Computed values

Formula & Case & Method & Remark & Core-level In 3d binding-energy shift (relative to its element's mean in the defect-free film) [eV] \\
\hline
amorphous In-Ga-Zn oxide (In:Ga:Zn = 5:1:3) & In atom (with a share of the trapped electrons; neighbours O at 2.12, 2.21, 2.22, 2.23 and 2.23 Å; nearest metal Zn at 2.91 Å; 2.06 Å from the defect) at an O vacancy (charge 0; the missing O was bonded to 2 In and 1 Zn; nearest metals In at 1.4 Å, In at 2.1 Å, Zn at 2.2 Å, In at 3.2 Å and Zn at 3.3 Å) & LAK ΔSCF on r²SCAN geometries & not checked against measurements; a learned potential made the glass & -0.30 \\
amorphous indium zinc oxide with an atomic In:Zn ratio of 5:1 & In atom (neighbours O at 2.10, 2.13, 2.25, 2.32 and 2.38 Å; nearest metal In at 3.32 Å; 4.0 Å from the defect) at an O vacancy (charge +2; the missing O was bonded to 4 In; nearest metals In at 2.1 Å, In at 2.2 Å, In at 2.3 Å, In at 2.3 Å and In at 3.4 Å) & LAK ΔSCF on r²SCAN geometries & not checked against measurements; a learned potential made the glass; includes a lasting rearrangement of the glass; without the cell's charged background, about 0.2 eV higher per unit of positive charge & 0.61 \\